Computed values

| Crystal | Space group | Case | Method | Result |
|---|---|---|---|---|
| La8Bi3AsTe4 | R-3m | - | r2SCAN+rVV10 | bulk modulus 58 GPa |
| Sn4Cu3NiSr2 | No. 115 | 119Sn Mössbauer effect | r²SCAN | mean isomer shift against CaSnO3 or SnO2 1.91 mm/s |
| Al5V4Ti | No. 123 | - | r²SCAN | mean Bader basin volume (Ti) 12.6 Å³; mean Bader basin volume (V) 13.7 Å³; mean Bader basin volume (Al) 16.0 Å³ |
| In2La3Ge | No. 164 | - | r²SCAN | unscreened plasma energy of free electrons 2.97 eV; least unscreened plasma energy over polarisations 2.88 eV; lowest plasmon 12.00 eV; plasmonic quality −ε1/ε2 at 633 nm 0.25; sunlight absorbed by an opaque piece 40 %; daylight through a 10 nm film 23 % |
| IrIn2MgO6 | No. 146 | 193Ir Mössbauer effect | r²SCAN | isomer shift against Ir metal (Ir) -1.10 mm/s |
| C7H13N3O3 | No. 2 | - | r2SCAN+rVV10 | nearest neighbours (H–O) 1.02 Å; nearest neighbours (H–N) 1.04 Å; nearest neighbours (C–H) 1.09 Å; nearest neighbours (C–O) 1.26 Å; nearest neighbours (C–N) 1.32 Å |
| NaInCr2O8·2H2O | No. 12 | - | r²SCAN | shear modulus 20.9 GPa; Young's modulus 54.2 GPa; Poisson ratio 0.30; density 3.30 g/cm³; hydrostatic bulk modulus 39.8 GPa; universal anisotropy index 1.6 |
| NiCs2BrCl6 | No. 139 | - | r2SCAN+U+rVV10 | electrons per atom (filled shells, Cl 3p) 5.5; band centre from the valence band top (filled shells, Cl 3p) -1.89 eV |
| Au2PtSr8 | No. 12 | - | r²SCAN | states at the Fermi level per eV per atom of its element (Sr 4d) 0.63; states at the Fermi level per eV per atom of its element (Pt 5d) 0.061; states at the Fermi level per eV per atom of its element (Au 5d) 0.031 |
| RhPtSn4 | P4/mmm | - | r²SCAN | mean Bader charge (Rh) -0.97 e; mean Bader charge (Pt) -1.32 e; mean Bader charge (Sn) 0.57 e |
| Al2Mg5Ca6Si11O36 | No. 1 | - | r²SCAN | elastic constant (C44) 73.6 GPa; elastic constant (C55) 72.9 GPa; elastic constant (C66) 65.1 GPa; elastic constant (C14) -7.0 GPa; elastic constant (C15) -16.8 GPa; elastic constant (C16) 5.3 GPa |
| PtMgCa2O6 | No. 14 | - | HSE06 | sizes of the largest moments within atomic spheres (Pt) 0.65 μB; sizes of the largest moments within atomic spheres (O) 0.19 μB |
| C8H18Cl6N10P6 | No. 2 | - | r2SCAN+rVV10 | electrons per atom (filled shells, N 2p) 4.1; band centre from the valence band top (filled shells, N 2p) -3.64 eV; electrons per atom (filled shells, Cl 3p) 5.2; band centre from the valence band top (filled shells, Cl 3p) -3.33 eV |
| Cd6SnO8 | Fm-3m | - | r²SCAN | r2SCAN gap without the coupling 0.57 eV |
| TiRhPtIn | I-4m2 | - | r²SCAN | permittivity at 633 nm (ε1) 14; permittivity at 633 nm (ε2) 30 |
| Y2Al3Sn | Pmm2 | - | r²SCAN | wavelength (dip in reflectance) 440 nm; reflectance (dip in reflectance) 49 % |